Computed values

compound	space group	system	functional	calculated widest gap near the Fermi level [eV]	calculated gap between filled and empty levels [eV]
CdHgZn₆Se₈	P4̄2m, No. 111	neutral vacant Se site (next to 1 Cd and 3 Zn), calculated in a cell of 32 atoms	DFT-HSE06	1.781	1.781